Simulation summary

r2SCAN ΔSCF on r2SCAN+rVV10 geometries predicts that a C atom (in C10H9Ni; bonded to H and 2 C, and to 2 Mo of the surface) of reacted NiCp2 (split into C10H9Ni (on Mo) and H (on Mo)) on adsorbate-free Mo (110) facet (at a coverage of 0.89/nm²) (remark: not checked against measurements; other products may be lower) has a XPS chemical shift of C 1s vs. C bonded to 4 H in CH4(g) (adsorbate-free surface work function added) of -2.26 eV, an initial-state C 1s binding energy shift (vs. C bound to 4 H in gaseous CH4, work function of the adsorbate-free surface added) of 2.17 eV and a final-state (FS) term of the C 1s CLS (ref. C bound to 4 H in CH4 gas, adsorbate-free surface WF added) of -4.43 eV.
HSE06 on r2SCAN geometries gives a Zn atom (bonded to 5 O at 2.03 to 2.15 Å) in amorphous In-Ga-Zn oxide (In:Ga:Zn = 4:1:1) (defect-free, quenched sample 7) (remark: such values missed their lab check; a learned potential made the glass) a C_Q(⁶⁷Zn) of -18.8 MHz.
r2SCAN+rVV10 gives the short-circuited HfN(111)/wz-Zn0.67Mg0.33O(0001)/HfN(111) heterostructure with each electrode terminated by its N plane (monodomain ordered-alloy ferroelectric (zigzag minority-cation chains) 8 cation layers thick, B1 HfN constrained to its in-plane lattice, abrupt interfaces) (remark: not checked against measurements; an electrode reconstructed; a band edge is near the Fermi level in r2SCAN+rVV10, so carriers may spill into the film) a polarization along the film normal for the mid-film geometry at zero electric field, with respect to the layered hexagonal structure of 80.7 μC cm⁻² and an electric displacement at the centre of the film of 79.4 μC cm⁻².
LAK on r2SCAN geometries gives an O atom (bonded to 1 In and 3 Ga; 3.13 Å from the defect) at interstitial H (charge +1; as a hydroxyl; nearest metals Ga at 2.4 Å, Ga at 2.5 Å, Ga at 2.5 Å, Zn at 2.6 Å and In at 3.1 Å) in amorphous In-Ga-Zn oxide (In:Ga:Zn = 1:3:2) (remark: such values missed their lab check; a learned potential made the glass; the sign means little, as η is near 1) a nuclear quadrupole coupling constant C_Q of ¹⁷O of -1.94 MHz.
r2SCAN on HSE06 geometries predicts that a Sn–Li defect pair (Sn_Ga–Li_Ga) in monoclinic Ga2O3 (charge +1, spin 1, on the Ga site with 4 O at a mean 1.84 Å and the Ga site with 6 O at a mean 2.00 Å, about Cs symmetry) has a spin population summed over all Ga atoms of -0.04 electrons, a spin population summed over all Li atoms of -0.01 electrons, a spin population summed over all O atoms of 2.05 electrons and a spin population summed over all Sn atoms of 0.00 electrons.
HSE06 on r2SCAN geometries predicts that a Ga atom (bonded to 4 O at 1.81 to 1.89 Å) (the lower in coupling of 2 such) in amorphous In-Ga oxide (In:Ga = 1:5) (defect-free, quenched sample 3) (remark: such values missed their lab check; a learned potential made the glass; the sign means little, as η is near 1) has a nuclear quadrupole coupling constant C_Q of ⁷¹Ga of -18.8 MHz.
r2SCAN+rVV10 gives an adatom of Cl on free-standing monolayer SnO (remark: an unsure charge correction; such values missed their lab check) a charge-state transition level (-/2-) referenced to the VBM of 4.05 eV, a charge-state transition level (-/2-) under the CBM of -0.63 eV and a (-1/-2) transition level referenced to vacuum of -1.80 eV.
r2SCAN ΔSCF gives an O atom (bonded to 3 Hf at 2.04 to 2.28 Å; 3.4 Å from the defect's centre; 5.2 Å into the amorphous HfO2 from the electrode's outer plane) at N on O's site (2.4 Å into the amorphous HfO2 from the electrode's outer plane) in a stack of TiN(001)–amorphous HfO2–TiN(001) junction (remark: atoms' shifts narrowly missed their lab check; one small model of the interface; the stack has a lower, rebuilt form; includes a wider rearrangement of the stack; the shift's zero is unsure by a few tenths of an eV) an O 1s binding energy minus its average over sites 3 to 5.5 Å from the metal in amorphous HfO2 without the defect of -0.12 eV.
rev-vdW-DF2 predicts that an ordered monolayer of the amine C18H39N (R-NH2 → RNH2*, R = octadecyl) on Ta(110) (clean surface) (packing density 3.72 molecules/nm², 2 per supercell) (remark: this kind of calculation missed its lab check; such tilts were far too large) has a mean chain tilt from the substrate normal of 50 °.
ωB97M-V/SMD//B3LYP-D4 with no outer waters gives [As(H3SiO4)(OH)2](aq) + H4SiO4(aq) = [As(H3SiO4)2(OH)](aq) + H2O (ligand, in any protonation state: silicate) (remark: not checked against measurements, and ωB97M-V/SMD's mean absolute error on binding constants is 9.3 log units) a log K_eq at 25 °C of -1.1 and a ΔG° of reaction at 25 °C of 6.1 kJ/mol.
r2SCAN ΔSCF predicts that a Zn atom (neighbours O at 1.94, 1.98 and 2.03 Å; H at 1.74 Å; nearest metal Zn at 3.01 Å; 1.74 Å from the defect) at an O vacancy holding one H (charge +1; as H on metal; the missing O was bonded to 4 Zn; nearest metals Zn at 1.9 Å, Zn at 1.9 Å, Zn at 1.9 Å, Zn at 2.2 Å and Ga at 3.4 Å) in amorphous In-Ga-Zn oxide (In:Ga:Zn = 5:1:6) (remark: not checked against measurements; a learned potential made the glass; without the cell's charged background, about 0.2 eV higher per unit of positive charge) has a Zn 2p chemical shift in binding energy, referenced to the average of all Zn sites in the defect-free film of 0.26 eV.
binary-encounter-Bethe (BEB) theory on Hartree-Fock orbitals with an ωB97M-V threshold predicts that gaseous FeCl2(CO) (name: carbonyldichloroiron) (remark: not checked against measurements) has a total electron impact ionisation cross-section at 10 eV of 0.00201 Å², a total electron impact ionisation cross-section at 12 eV of 0.0587 Å² and a total electron impact ionisation cross-section at 15 eV of 1.47 Å².
HISS gives a Pt interstitial (Pt_i) in corundum (Al2O3) (net spin moment: 0 μB for charge +4, 1 μB for charge +3) (remark: the same atoms are lower as another defect; an unsure charge correction; such values missed their lab check) a vertical emission energy for recombination of a conduction band electron with the defect in charge state +4 of 4.73 eV, a vertical photoionisation energy for electron release from charge state +3 of 8.54 eV, a vertical transition energy for radiative hole capture, initial charge state +3 of 0.91 eV and a vertical photoionization energy for hole emission from charge state +4 of 4.71 eV.
r2SCAN+rVV10 predicts that F/H-terminated GaN(10-10) (F on every top Ga, H on every top N) with 4.1 HF nm⁻² adsorbed (cell area 0.99 nm²) (remark: a rebuilt layer, which a real surface needn't reach; from a provisional projection) has an average ICOHP of the F-Ga bonds for added F coordinated to 2 Ga of -4.21 eV and a mean ICOBI per F–Ga bond, added F with 2 Ga neighbors of 0.37.
LAK ΔSCF on r2SCAN geometries gives an O atom (bonded to 2 Si at 1.57 to 1.59 Å with an angle of 154°; 2.5 Å from the defect's centre; 3.4 Å into the amorphous SiO2 from the electrode's outer plane) at interstitial O (1.8 Å into the amorphous SiO2 from the electrode's outer plane) in a stack of TiN(001)/amorphous SiO2/TiN(001) with an excess of 1.7 O atoms nm⁻² (remark: atoms' shifts narrowly missed their lab check; one small model of the interface; the oxide's binding energies are probably too high) an O 1s CEBE (zero at E_F, scale calibrated to one measured line) of 532.50 eV.
r2SCAN on PBEsol geometries predicts that Ti45N30O25 as a non-crystalline solid (melted and then quenched) (remark: a learned potential made the glass) has a N(E_F) of 0.40 states/(eV atom).
LC-ωPBE-D3(BJ)/SMD//B3LYP-D4 gives the aqueous cleavage of the Ge-Ge bond of Ge(OH)2F-GeH3 (a cluster model of germanium) by OH⁻ (3 further explicit waters, etchant at 1 mol/L, associative path) (remark: this method missed its lab check) a G(reactant complex) − G(separated reactants) at 25 °C of 3.4 kJ/mol, a ΔG_TS1 vs. isolated reactants (Ge–O bond making plus 2 H transfers, T = 25 °C) of 24.6 kJ/mol, a G(first intermediate, adduct) − G(separated reactants) at 25 °C of -10.5 kJ/mol, a ΔG‡ of TS2 (Ge–Ge scission, 25 °C) measured from the separated reactants of 91.4 kJ/mol, a ΔG of the second intermediate vs. separated reactants (bond broken, new group bound to the center, 25 °C) of 83.1 kJ/mol and a free-energy change at 25 °C on going from the isolated reactants to the third transition state (formation of the Ge-O bond) of 86.8 kJ/mol.
rev-vdW-DF2 predicts that the decomposition of TaCl* to Ta* and Cl* on the (10-12) surface of TaSi2, Si-terminated and precovered with 15.7 Si per nm² (A = 1.53 nm²) (remark: this method missed its lab check on clean surfaces' barriers; the layer has a lower arrangement that the search missed; the surface itself rearranges; the layer rearranges into a higher form than its reference, and a lower one may exist; the layer is metastable; only an estimate, as no saddle converged) has a TS energy shift, covered minus clean surface, gas-referenced of -1.32 eV.
r2SCAN meta-GGA gives W substituting for Ru at the Σ7 (321)[-111] symmetric tilt grain boundary in CsCl-type RuAl (one solute atom per 1.00 nm²) (remark: not checked against measurements; the host has moments that may be an artifact) a Rice-Wang change in work of separation per solute atom, solute at its most stable site on either fracture surface (negative if embrittling) of -0.31 eV, a solute-induced change in work of separation, with the solute at its most stable site on either fracture surface of -0.05 J/m² and a fracture-surface segregation energy, lowest over the sites of both surfaces, relative to substitutional solute in bulk RuAl (negative = attractive) of -0.87 eV.
PBEsol ΔSCF on r2SCAN+rVV10 geometries gives a Si atom (bonded to H and 3 Cl, and to Ta of the surface) of intact adsorbed SiHCl3 on distorted, bare (100) slab of cubic TaN (at a coverage of 0.65/nm²) (remark: its lab check passed, but had no case like this; the thin slab distorts; the surface is metastable, as it has a lower form; partly dissociated, with a bond stretched by over 18%; the slab is probably too thin, so it may be 0.4 eV off; at best metastable, as a reacted form is lower) a BE(Si 2p3/2) relative to the Fermi edge with single-line experimental calibration of 101.25 eV.
HSE06 hybrid DFT gives an N vacancy with added 2 H near the interface of Si3N4 on Si(001) (2.1 Å into the amorphous Si3N4 from interface 1) (remark: one site in one model; includes a wider rearrangement of the stack; the defect moves or rebonds away from this site; this method missed its lab check) a (+3/-1) charge transition level above the Si VBM of 0.15 eV.
PBEsol on r2SCAN+rVV10 geometries gives perovskite BaTiO3 with 2 N for O and 1 O vacancy in 8 formula units (lowest arrangement found, stress-free, space group P1, pseudocubic axes a ≤ b ≤ c) (remark: not checked against measurements) an average BEC of Ba along a of 2.70 e, a bb component of the Born effective charge tensor averaged over Ba sites of 2.71 e, a mean Born effective charge Z*_cc of Ba of 2.88 e, an average BEC of Ti along a of 6.43 e, a bb component of the Born effective charge tensor averaged over Ti sites of 5.98 e and a mean Born effective charge Z*_cc of Ti of 5.39 e.
ωB97M-V/SMD//B3LYP-D4 predicts that the intermediate in the aqueous cleavage of the Si-H bond of Si(SiH3)(SnH3)(OH)-H (a cluster model of SiGeSn) by F⁻ (3 further explicit waters, etchant at 1 mol/L, associative path; at this point: adduct) has a Wiberg bond index of the Si–H bond to the leaving group of 0.77, a charge of the central Si in Knizia's intrinsic atomic orbital scheme of 0.80 e, a q_IAO(leaving H) of -0.28 e and a Wiberg bond index (WBI) for the new Si-F bond of 0.36.
ωB97X-D3(BJ) predicts that the gas-phase silylation Pt(CH3)2(cod) + SiH2Cl2 → Pt(SiHCl2)(CH3)(cod) + CH4 (cod: 1,5-cyclooctadiene) has a Δ_rS(298 K, 1 bar) of -23.6 J/(mol K) and a ΔZPE of reaction of 1.9 kJ/mol.